{"formula": "La₄O₄TeS", "sg": "Cmmm", "case": "under biaxial strain of +1.6% in the (100) plane", "xc": "r2SCAN+D4", "static k value": 46}
{"formula": "Na₂Pt₂P₂S₇O", "sg": "Cm", "xc": "DFT (PBEsol)", "static k value": 10}
{"formula": "LiAgAlGaS₄", "sg": "I-4", "xc": "DFT (PBEsol)", "static k value": 8}
{"formula": "CsGaS₂-mC16", "sg": "C2/c", "xc": "r2SCAN meta-GGA", "static k value": 8}
{"formula": "HfTiSi₂S₈", "sg": "I-4m2", "case": "under uniaxial strain of -0.75% in the [100] direction", "xc": "DFT (PBEsol)", "remark": "doubtful", "static k value": 19}
{"formula": "Ba2LuSbO6", "sg": "Fm-3m", "xc": "DFT (PBEsol)", "static k value": 24}
{"formula": "Cs2YLuS4", "sg": "P-3m1", "case": "on the lattice of Cs2LaLuS4", "xc": "r2SCAN+D3(BJ)-ATM", "static k value": 13}
{"formula": "Mg₄ZnSe₅", "sg": "I-4m2", "xc": "r2SCAN meta-GGA", "static k value": 7}
{"formula": "K₂AgSb", "sg": "Cmcm", "case": "under uniaxial strain of -0.75% in the [100] direction", "xc": "r2SCAN meta-GGA", "static k value": 11}
{"formula": "CaNbSbO₆", "sg": "Cm", "xc": "r2SCAN meta-GGA", "static k value": 13}
{"formula": "AcScSeO₆", "sg": "P312", "xc": "DFT (PBEsol)", "static k value": 16}
{"formula": "K₄H₃F", "sg": "I4/mmm", "case": "at 1.5 GPa", "xc": "r2SCAN meta-GGA", "static k value": 6}